Simulation summary

With HSE06 on r²SCAN geometries, we obtain for an O atom (of a hydroxyl; neighbours Zn at 2.13 Å (which has 4 O), In at 2.20 Å (6 O), In at 2.20 Å (5 O); H at 0.980 Å; 0.98 Å from the defect) at an O vacancy holding two H (charge +2; as one H on metal and a hydroxyl; the missing O was bonded to 2 In and 1 Ga; nearest metals Ga at 1.9 Å, In at 2.0 Å, In at 2.3 Å, Ga at 3.3 Å and Zn at 3.6 Å) in a-InGaZnO4 (cooling rate 3 K/ps) (remark: such values missed their lab check; a learned potential made the glass) a nuclear quadrupole coupling constant C_Q of ¹⁷O of -5.61 MHz and an asymmetry η_Q of the quadrupole coupling tensor of 0.53.